First-principles data

r²SCAN+D3(BJ) gives BiLaO4 (I4_1/a, tetragonal) a heat of formation of -2.19 eV atom⁻¹.
DFT-PBEsol predicts that Ru6SiZn (P4/mmm, tetragonal) (on the lattice of Fe6ZnSi) (remark: doubtful: it relaxed to a cell whose proportions differ from the given one's by over 8%) has a lowest optical-branch frequency at the BZ center (negative for an imaginary mode) of -110.9 1/cm.
vdW-DF3-opt1 gives Ga2SSe2 (Imm2, orthorhombic) a computed bandgap of 1.18 eV.
DFT-r2SCAN gives CuHfIn (P6_3mc, hexagonal) a mean atomic volume of 18.6 Å³/atom.